Computed values

We ran LDA on the manganese chromium aluminum boride MnCrAlB₂ in C2/m, no. 12 and found that its mean density of states in a window of roughly ±0.4 eV centred on E_F is 0.487 states/eV per atom. We ran BEEF-vdW on W₂GeSi₃ in P4/mmm, no. 123 and found that its mean density of states in a window of roughly ±0.4 eV centred on E_F is 0.180 states/eV per atom. We ran PBEsol on Ti₄B₃C in Cm, no. 8 and found that its mean density of states in a window of roughly ±0.4 eV centred on E_F is 0.492 states/eV per atom, its Voigt–Reuss–Hill shear modulus is 208.9 GPa, its VRH Young's modulus is 482.6 GPa, its highest Gamma-point phonon wavenumber of the calculated cell is 766.2 cm^-1, its Hill-averaged Poisson ratio is 0.155 and its longitudinal sound velocity v_l (polycrystalline) is 10.22 km s⁻¹. We ran HSE06 on intermetallic Ta₄NiIr₇ in C2/m, no. 12 (+2% (001) biaxial strain) and found that its mean density of states in a window of roughly ±0.4 eV centred on E_F is 0.362 states/eV per atom, its elastic strain energy is 18.63 meV/atom and its direction-averaged in-plane stress σ_ip (positive for tension) is 9.749 GPa. We ran HSE06 on intermetallic MnCo₃Ga₂ in P2/m, no. 10 (remark: doubtful: it relaxed to a cell whose proportions differ from the given one's by over 8%) and found that its mean density of states in a window of roughly ±0.4 eV centred on E_F is 0.289 states/eV per atom, its spin polarization ratio near the Fermi energy is -19.04 % and its max. atomic spin moment m_s is 4.003 Bohr magnetons. When KNaN₂Cl in C2/m, no. 12 is calculated with vdW-DF3-opt2, the mean density of states in a window of roughly ±0.4 eV centred on E_F is 0.453 states/eV per atom and the enthalpy of mixing ΔH_mix from the C2/m end members K₂N₂Cl and Na₂N₂Cl is 14.30 meV/atom. When SnCSi6 in Cm is calculated with HLE17, the mean density of states in a window of roughly ±0.4 eV centred on E_F is 0.095 states/eV per atom. When the tantalum zirconium titanium silicide Ta₄Zr₃TiSi₄ in C2/m, no. 12 is calculated with HSE06, the mean density of states in a window of roughly ±0.4 eV centred on E_F is 0.489 states/eV per atom, the highest Gamma-point phonon wavenumber of the calculated cell is 409.8 cm^-1 and the enthalpy of mixing ΔH_mix from the I4/mmm end members TaTiSi and TaZrSi is 11.02 meV/atom. We ran M11-L on the titanium molybdenum sulfide TiMoS₄ in Pm, no. 6 and found that its mean density of states in a window of roughly ±0.4 eV centred on E_F is 0.561 states/eV per atom. We ran mBEEF on the barium gold oxide BaAuO₂ in C2/m, no. 12 and found that its mean density of states in a window of roughly ±0.4 eV centred on E_F is 1.152 states/eV per atom. When the tin tantalum germanide SnTaGe₂ in P3m1, no. 156 is calculated with r2SCAN, the mean density of states in a window of roughly ±0.4 eV centred on E_F is 0.448 states/eV per atom. When intermetallic Y₃PdLiAg in I4/mmm, no. 139 is calculated with HSE06, the mean density of states in a window of roughly ±0.4 eV centred on E_F is 0.619 states/eV per atom, the highest Gamma-point phonon wavenumber of the calculated cell is 330.4 cm^-1 and the enthalpy of mixing ΔH_mix from the P4/mmm end members Y₃PdAg₂ and Y₃PdLi₂ is -19.34 meV/atom. When Bi₂AsSe in C2/m, no. 12 is calculated with r2SCAN, the mean density of states in a window of roughly ±0.4 eV centred on E_F is 0.478 states/eV per atom. We ran SCAN+rVV10 on intermetallic Pt₉Al₂In in P3̄m1, no. 164 and found that its mean density of states in a window of roughly ±0.4 eV centred on E_F is 0.507 states/eV per atom. When half-Heusler MgPtSb in F-43m is calculated with r2SCAN, the mean density of states in a window of roughly ±0.4 eV centred on E_F is 0.408 states/eV per atom and the highest Gamma-point phonon wavenumber of the calculated cell is 246.9 cm^-1. We ran r2SCAN on Al₆N₃PAs₂ in P31m, no. 157 and found that its mean density of states in a window of roughly ±0.4 eV centred on E_F is 0.065 states/eV per atom.